Computed values

DFT-LDA gives a slab model of the (001) surface of Cu (≈14-Å-thick layer) (remark: doubtful) a density of states within about 0.2 eV of the Fermi energy of 0.316 states/eV per atom.